First-principles data

## AgCu2Sn (Pmn21)
PET-OMAD-S (machine-learned potential) results
bulk modulus: 107 GPa

## BiInBa2 (Amm2)
DFT (PBE) results
bulk modulus: 25 GPa

## HfTiCN (P4/mmm)
DFT (PBE) results
bulk modulus: 257 GPa

## HoY3N4 (Pm-3m)
PET-OMat-S (machine-learned potential) results
bulk modulus: 156 GPa

## ZrHfN2 (P-6m2)
DFT (PBE) results
bulk modulus: 254 GPa

## CdZrO3 (R32)
DFT (PBEsol) results
bulk modulus: 151 GPa

## Zn8Se2Te5S (Pm)
PET-MAD-S 1.6 (machine-learned potential) results
bulk modulus: 52 GPa

## Ta2AsP (P-6m2)
SevenNet-l3i5 (machine-learned potential) results
bulk modulus: 149 GPa